Compound  Symmetry  Theory  ΔH<sub>f</sub> [eV atom⁻¹]
WNi<sub>3</sub>P<sub>4</sub>  P2<sub>1</sub>/m  r2SCAN+rVV10  -0.44
K3Ta2TcO8F  Cmmm  DFT-r2SCAN  -2.61